Calculated properties

Sr5Nb5O17 (Immm) by r2SCAN → E_f -3.19 eV/atom
Hf7VO16 (P1, No. 1) by r²SCAN0 → E_f -3.72 eV/atom
PbFCl-type BaBrF by r²SCAN+rVV10 → E_f -3.48 eV/atom
Mg4Hg11TiSe16 (I-42m, No. 121) by r²SCAN+rVV10 → E_f -0.56 eV/atom
Na2AgP (Cmcm) by r2SCAN → E_f -0.43 eV/atom
Pr(CN2)F (Cmcm, No. 63) by r²SCAN+rVV10 → E_f -1.89 eV/atom
PbLa2O2 (I4/mmm, No. 139) by r²SCAN+rVV10 → E_f -2.78 eV/atom
Be8Si8SbAs3P12 (C2) by HSE06 → E_f -0.38 eV/atom
MgTiNi2Sb2 (I-42d, No. 122) by r²SCAN+rVV10 → E_f -0.62 eV/atom
Cu8Zn16InAl7S32 (I-42m, No. 121) by B3LYP → E_f -1.03 eV/atom
Sc3Bi2Te (P6_3/mmc, No. 194) by r2SCAN → E_f -1.01 eV/atom
Ba3Rh7B2 (R-3m, No. 166) by r2SCAN → E_f -0.35 eV/atom
Ag8Nb(BC4N4)7(CN)4 (R3) by r2SCAN → E_f 0.34 eV/atom
PtSb15Si16Te48 (P1, No. 1) by r²SCAN+rVV10 → E_f -0.13 eV/atom
InSiS3 (P-31m) by r²SCAN+rVV10 → E_f -0.74 eV/atom
CaCu3Ga2 (P6/mmm, No. 191) by r²SCAN+rVV10 → E_f -0.28 eV/atom